Calculations on a tetragonal cadmium germanium arsenide (100)/tetragonal thulium oxyiodide (001) stack with r2SCAN+rVV10 with HSE06 band edges (remark: 4f levels left out) yield an E_v(film) - E_v(substrate) of 2.02 eV and an E_c(film) - E_c(substrate) of -1.54 eV.
Calculations on hexagonal niobium nitride (10-11) on rhombohedral LaCuO2 (01-12) with r2SCAN+rVV10 with HSE06 band edges (remark: this method failed a lab check: a barrier's change between two metals on one substrate) yield an electron barrier height of 0.513 eV and a hole barrier height of 3.30 eV.
With r2SCAN+rVV10, we obtain for tetragonal V3B2 (100) grown on tetragonal Ba2Nb5O9 (001) a work of separation W_sep of 3.18 J/m^2, a minimum atom–atom distance between film and substrate of 1.92 Å and a Φ(film) − Φ(substrate) of 0.592 eV.
With r2SCAN+rVV10, we obtain for RuAl(110) on ZrO2(−111) (baddeleyite structure) (remark: this method failed a lab check: a work of adhesion's change between two substrates) a work of separation W_sep of 1.53 J/m^2, a W_adh (upper limit 2 × metal surface energy) of 1.53 J/m^2 and a contact angle of 116 degrees.
With r2SCAN+rVV10 with HSE06 band edges, we obtain for a rhombohedral molybdenum disulfide (0001)/tetragonal bismuth oxychloride (001) stack an E_v(film) - E_v(substrate) of 2.48 eV and an E_c(film) - E_c(substrate) of 0.527 eV.
Calculations on cubic platinum diphosphide (110) grown on hexagonal tungsten diselenide (0001), coincidence cell 2 with r2SCAN+rVV10 yield a work of separation W_sep of 0.342 J/m^2, a minimum atom–atom distance between film and substrate of 2.84 Å and an interfacial dipole energy of 0.422 eV.
With r2SCAN+rVV10, we obtain for rock-salt lanthanum bismuthide (100) grown on cubic RuGe (100) (remark: this method failed a lab check: work of separation) a work of separation W_sep of 2.01 J/m^2.
With r2SCAN+rVV10, we obtain for fcc platinum (111) grown on monoclinic manganese phosphorus trisulfide (001) a minimum atom–atom distance between film and substrate of 2.25 Å and an interfacial dipole energy of 0.922 eV.
With r2SCAN+rVV10 with HSE06 band edges, we obtain for a tetragonal calcium hydride iodide (001)/hexagonal tungsten diselenide (0001) stack an E_v(film) - E_v(substrate) of -1.51 eV and an E_c(film) - E_c(substrate) of 0.990 eV.
With r2SCAN+rVV10 with HSE06 band edges, we obtain for Fm-3m LaMg3(100) on Amm2 KNbO3(100) (remark: this method failed a lab check: a barrier's change between two metals on one substrate) an electron barrier height of -0.0602 eV and a hole barrier height of 3.35 eV.
Calculations on fcc gold (111) grown on zinc-blende aluminum antimonide (111)A, coincidence cell 2 with r2SCAN+rVV10 (remark: this method failed a lab check: work of separation) yield a work of separation W_sep of 1.37 J/m^2.
With r2SCAN with HSE06 band edges, we obtain for chromium deposited on cadmium telluride (001) (remark: this method failed a lab check: a barrier's change between two contacts on one III–V crystal; this method failed a lab check: a barrier's change between two nitrides or other such compounds on Si or Ge) an electron barrier height of 0.208 eV and a hole barrier height of 1.04 eV. Experimentally, Cr on CdTe has a Schottky barrier for holes of 0.99 eV (single crystal, p-type, stoichiometric surface, cleaved or hydrogen heat treated).